At the r²SCAN+D3(BJ)-ATM level, monoclinic Li2Na2O4Ti in No. 12 (remark: doubtful: it includes the strain energy of another functional's geometry) shows a formation energy of -2.45 eV atom⁻¹.

At the PBEsol level, rhombohedral InMg3Rh3 in No. 166 shows a single-crystal elastic constant C33 of 177.6 GPa, a single-crystal elastic constant C44 of 60.55 GPa, a Poisson's ratio from the Hill-averaged bulk and shear moduli of 0.269, a polycrystalline longitudinal sound velocity of 5.329 km s⁻¹, a S-wave velocity of the polycrystalline material of 2.995 km s⁻¹ and a θ_D from the mean sound velocity of 386.0 K.

According to MACE-MPA-0 (machine-learned potential), tetragonal AuMn2Zn in No. 119 (remark: not the ground state; without LO-TO splitting) has a highest phonon wavenumber at q = 0 (without LO–TO splitting) of 185 cm⁻¹.

According to r2SCAN, hexagonal close-packed Ir (+3.6% biaxial strain in the (11-20) plane) has a strain along the (11-20) plane normal of -2.197 %.